Formula, Space group, Case, Method, Remark, Result
Lu2VO5 (lutetium vanadium oxide), #15, -, r2SCAN+U, the magnetic order is undecided, largest local moment 0.71 μB; magnetisation μ_0M 0.11 T; E(lowest non-FM order) − E(FM) 0.0 meV per magnetic atom
LiOsO4 (lithium osmium oxide), #119, -, r²SCAN, -, density ρ 2.89 g cm⁻³; energy above the lowest-energy combination of other phases 79 meV per atom; atomisation energy per atom 4.81 eV atom⁻¹
Y3VPd12 intermetallic, #229, -, r²SCAN, -, density ρ 10.01 g cm⁻³; energy above the lowest-energy combination of other phases 11 meV per atom; atomisation energy per atom 4.86 eV atom⁻¹; density of states at the Fermi level 0.20 per eV per atom
La2CuTiO6, P2/c, -, HSE, -, calculated lowest direct bandgap 2.65 eV; density ρ 6.12 g cm⁻³; energy above the lowest-energy combination of other phases 97 meV per atom
SmMoRuSi2, I-4m2, (001) surface, GGA-PBEsol, -, surface formation energy 1.70 J/m²
Ba3ScInN4 (barium scandium indium nitride), #25, -, r²SCAN, -, cell volume per atom 23.5 Å^3/atom
NiAs-type CrTe, -, -, r²SCAN, -, density ρ 6.28 g cm⁻³; atomisation energy per atom 3.25 eV atom⁻¹; density of states at the Fermi level 0.375 per eV per atom
SrV4O10 (strontium vanadium oxide), #2, -, r2SCAN+U, -, density ρ 3.89 g cm⁻³; energy above the lowest-energy combination of other phases -8 meV per atom
Ti6Mo2Ge (titanium molybdenum germanide), #148, -, r²SCAN, -, cell volume per atom 16.3 Å^3/atom
Ta2Mn2Ba4O11F, #131, -, HSE, -, calculated band gap 1.34 eV
Co2B6O12ClF2N, #143, -, r2SCAN+U+rVV10, -, calculated band gap 2.61 eV
ZnNi4O8 (zinc nickel oxide), #166, -, spin-polarised G0W0@HSE06 (with r2SCAN+U's spin-orbit coupling added), -, "splitting between majority- and minority-spin CBMs (HSE06-based G0W0, SOC included) 0.00 eV; G0W0(HSE06) quasiparticle gap including SOC 1.63 eV; HSE06+G0W0+SOC energy of the lowest empty d level relative to the conduction band minimum 0.00 eV"
Au3HSe2O8, #2, -, r²SCAN, -, cell volume per atom 15.5 Å^3/atom
Sc4Mg3Ag3, P4/nmm, -, r²SCAN, -, density ρ 4.59 g cm⁻³; energy above the lowest-energy combination of other phases 11 meV per atom; atomisation energy per atom 3.15 eV atom⁻¹; density of states at the Fermi level 0.66 per eV per atom
MnCr5N3, Cm, -, GGA-PBEsol, -, bulk modulus B_0 283 GPa
W3O8 (tungsten oxide), #2, -, r2SCAN+U, -, cell volume per atom 15.6 Å^3/atom